Calculated properties

With r²SCAN+rVV10, we obtain for Pm-3m YMg(111) on C2/c Nb2O5(100) (remark: this method failed a lab check: work of separation) a work of separation of 4.50 J m⁻².
With r²SCAN+rVV10, we obtain for a film of cubic aluminum arsenide (110) on tetragonal zinc silicon arsenide (110), fit 3 a work of separation of 0.97 J m⁻², a smallest atom-to-atom distance between the two slabs of 2.36 Å and a potential energy step across the interfacial dipole layer of -0.09 eV.
Calculations on a film of monoclinic strontium dialuminate (001) on cubic LuNiSb (110) with r²SCAN+rVV10 yield a work of separation of 1.89 J m⁻², a shortest nearest-neighbour distance across the interface of 2.14 Å and a dipole potential step across the interface of -0.45 eV.
With r²SCAN+rVV10, we obtain for a film of orthorhombic barium disilicate (100) on tetragonal tellurium dioxide (100) a work of separation of 1.11 J m⁻², a shortest nearest-neighbour distance across the interface of 2.32 Å and a dipole potential step across the interface of -1.18 eV.
With r²SCAN+rVV10, we obtain for I4/mmm La2O2Te(103) on F-43m CdS(110) a work of separation of 0.70 J m⁻², a shortest nearest-neighbour distance across the interface of 2.26 Å and a dipole potential step across the interface of -1.32 eV.
With r²SCAN+rVV10, we obtain for a film of hexagonal lanthanum (0001) on rhombohedral La4Ti3O12 (0001) (remark: this method failed a lab check: work of separation) a work of separation of 1.76 J m⁻².
With r²SCAN+rVV10, we obtain for the indium (101)–rock salt-structured zirconium carbide (001) interface a work of separation of 1.66 J m⁻², a min(W_sep, 2γ_metal) of 1.03 J m⁻², a contact angle of 0 ° and an interlayer distance at the interface of 2.55 Å.
With r²SCAN+rVV10, we obtain for Pd(111) on Nb2O5(100) (B-type pentoxide structure) (remark: this method failed a lab check: a work of adhesion's change between two substrates) a work of separation of 1.06 J m⁻², a min(W_sep, 2γ_metal) of 1.06 J m⁻² and a contact angle of 116 °.
With r²SCAN+rVV10, we obtain for a film of tetragonal Ta5Ge3 (110) on tetragonal InGaSb2 (100) [zincblende (110)] (remark: this method failed a lab check: work of separation) a work of separation of 2.36 J m⁻².
With r²SCAN+rVV10, we obtain for a film of tetragonal InGaP2 (001) [zincblende (100)] on monoclinic hafnium triselenide (001) a work of separation of 0.30 J m⁻², a shortest nearest-neighbour distance across the interface of 3.21 Å and a dipole potential step across the interface of 0.18 eV.
With r²SCAN+rVV10, we obtain for R-3 ZnGeO3(0001) on Fm-3m PbSe(111) a work of separation of 0.49 J m⁻², a shortest nearest-neighbour distance across the interface of 2.48 Å and a dipole potential step across the interface of 0.21 eV.
With r²SCAN+rVV10, we obtain for the silver (001)–zircon-structured hafnium silicate (100) interface (remark: this method failed a lab check: a work of adhesion's change between two substrates) a work of separation of 0.72 J m⁻², a min(W_sep, 2γ_metal) of 0.72 J m⁻² and a contact angle of 116 °.
Calculations on a film of tetragonal HgCdTe2 (100) [zincblende (110)] on orthorhombic magnesium orthosilicate (010) with r²SCAN+rVV10 yield a work of separation of 0.77 J m⁻², a shortest nearest-neighbour distance across the interface of 2.13 Å and a dipole potential step across the interface of -0.02 eV.
With r²SCAN+rVV10, we obtain for Fm-3m PrH2(110) on I-43d Cu15Si4(110) a work of separation of 2.13 J m⁻², a shortest nearest-neighbour distance across the interface of 1.65 Å and a work function of PrH2 minus that of Cu15Si4 of -2.56 eV.
Calculations on a film of cubic ScPd3 (100) on trigonal CaMg2Sb2 (0001) with r²SCAN+rVV10 (remark: this method failed a lab check: work of separation) yield a work of separation of 2.08 J m⁻².
Calculations on a film of rhombohedral alumina (01-12) on tetragonal magnesium fluoride (100) with r²SCAN+rVV10 yield a work of separation of 1.78 J m⁻², a shortest nearest-neighbour distance across the interface of 1.77 Å and a dipole potential step across the interface of -0.84 eV.
Calculations on Fm-3m Au(111) on Cmc21 Si2N2O(010) with r²SCAN+rVV10 (remark: this method failed a lab check: work of separation) yield a work of separation of 1.23 J m⁻².
Calculations on a film of rhombohedral Ba3W2O9 (01-12) on γ-Sr2GeSe4 (010) with r²SCAN+rVV10 yield a work of separation of 0.87 J m⁻², a shortest nearest-neighbour distance across the interface of 2.43 Å and a dipole potential step across the interface of -0.39 eV.
With r²SCAN+rVV10, we obtain for Fm-3m PbS(100) on P3121 Te(10-10) a work of separation of 0.36 J m⁻², a shortest nearest-neighbour distance across the interface of 3.28 Å and a dipole potential step across the interface of -0.16 eV.
Calculations on the platinum (111)–BaO-ended cubic perovskite-structured barium titanate (001) interface with r²SCAN+rVV10 (remark: this method failed a lab check: a work of adhesion's change between two substrates) yield a work of separation of 0.88 J m⁻², a min(W_sep, 2γ_metal) of 0.88 J m⁻² and a contact angle of 126 °.
Calculations on I-42m Cu2ZnGeS4(001) on P4/nmm SnO(001) with r²SCAN+rVV10 yield a work of separation of 0.63 J m⁻², a shortest nearest-neighbour distance across the interface of 2.67 Å and a dipole potential step across the interface of 0.73 eV.
With r²SCAN+rVV10, we obtain for a film of cubic indium arsenide (100) on tetragonal tin monoxide (001) a work of separation of 0.27 J m⁻², a shortest nearest-neighbour distance across the interface of 3.29 Å and a dipole potential step across the interface of 0.43 eV.
Calculations on a film of tetragonal MgAs4 (100) on β-Ba2TiO4 (10-1) with r²SCAN+rVV10 yield a work of separation of 0.80 J m⁻², a shortest nearest-neighbour distance across the interface of 1.86 Å and a dipole potential step across the interface of 1.22 eV.
Calculations on a film of cubic scandium arsenide (100) on monoclinic Bi2In4S9 (001) with r²SCAN+rVV10 (remark: this method failed a lab check: work of separation) yield a work of separation of 0.92 J m⁻².
Calculations on a film of cubic Laves phase PrPt2 (110) on tetragonal copper aluminum diselenide (110) with r²SCAN+rVV10 (remark: this method failed a lab check: work of separation) yield a work of separation of 1.82 J m⁻².
Calculations on a film of monoclinic arsenic telluride (001) on cubic magnesium selenide (100) with r²SCAN+rVV10 yield a work of separation of 0.36 J m⁻², a shortest nearest-neighbour distance across the interface of 2.87 Å and a dipole potential step across the interface of -0.03 eV.
Calculations on the tungsten (110)–trigonal boria-structured boron oxide (01−11) interface with r²SCAN+rVV10 (remark: this method failed a lab check: a work of adhesion's change between two substrates) yield a work of separation of 0.75 J m⁻², a min(W_sep, 2γ_metal) of 0.75 J m⁻² and a contact angle of 144 °.
With r²SCAN+rVV10, we obtain for a film of δ-NbN (100) on cubic yttrium nitride (100) (remark: this method failed a lab check: work of separation) a work of separation of 1.16 J m⁻².
With r²SCAN+rVV10, we obtain for Fm-3m Tl2PtCl6(100) on P21/c ZrO2(11-1) a work of separation of 0.29 J m⁻², a shortest nearest-neighbour distance across the interface of 2.64 Å and a dipole potential step across the interface of 0.07 eV.
Calculations on a film of rhombohedral boron subphosphide (10-11) on tetragonal AlInAs2 (112) [zincblende (110)] with r²SCAN+rVV10 yield a work of separation of 2.24 J m⁻², a shortest nearest-neighbour distance across the interface of 2.11 Å and a dipole potential step across the interface of 1.01 eV.
Calculations on a film of cubic HfW2 (111) on orthorhombic dicobalt silicide (001) with r²SCAN+rVV10 yield a work of separation of 5.21 J m⁻², a shortest nearest-neighbour distance across the interface of 2.34 Å and a work function of HfW2 minus that of Co2Si of 0.17 eV.
With r²SCAN+rVV10, we obtain for a film of tetragonal TiAlN2 (001) [rock salt (100)] on orthorhombic gold(III) oxide (010) (remark: this method failed a lab check: work of separation) a work of separation of 6.17 J m⁻².